Calculated properties

- rock salt NiO, (100) surface plane: the study of adsorption in HSE06 (starting from r2SCAN's structures) adsorption energy of H2O by HSE06 -0.42 eV, adsorption energy of NH3 by HSE06 -0.56 eV, adsorption energy of H2O less that of NH3 by HSE06 0.13 eV
- Mg6GeO8 (space group Fm-3m), (100) surface: the study of adsorption in HSE06 (starting from r2SCAN's structures) adsorption energy of H2O by HSE06 -1.65 eV, adsorption energy of NH3 by HSE06 -1.42 eV, adsorption energy of H2O less that of NH3 by HSE06 -0.23 eV
- CdAs2O6 (space group P-31m), (10-11) surface plane: the study of adsorption in HSE06 (starting from r2SCAN's structures) adsorption energy of H2O by HSE06 -1.10 eV
- CuPtSbS2 (space group Cmc21), (010) surface, slab: large: the study of adsorption in HSE06 (starting from r2SCAN+rVV10's structures) adsorption energy of H2O by HSE06 -0.41 eV
- NaNd(SO4)2 (space group P-1), (001) surface: the study of adsorption in HSE06 (starting from r2SCAN's structures) adsorption energy of H2O by HSE06 -0.83 eV, adsorption energy of NH3 by HSE06 -1.01 eV, adsorption energy of H2O less that of NH3 by HSE06 0.18 eV
- rosiaite-type CaSb2O6, (0001) surface plane: the study of adsorption in HSE06 (starting from r2SCAN's structures) adsorption energy of H2O by HSE06 -1.11 eV
- Cu2FeSn3S8 (space group R-3m), (10-11) surface, slab: large: the study of adsorption in HSE06 (starting from r2SCAN+rVV10's structures) adsorption energy of H2O by HSE06 -0.35 eV
- VCdCuO4 (space group Cmcm), (010) surface plane: the study of adsorption in HSE06 (starting from r2SCAN's structures) adsorption energy of H2O by HSE06 -0.66 eV, adsorption energy of NH3 by HSE06 -0.78 eV, adsorption energy of H2O less that of NH3 by HSE06 0.11 eV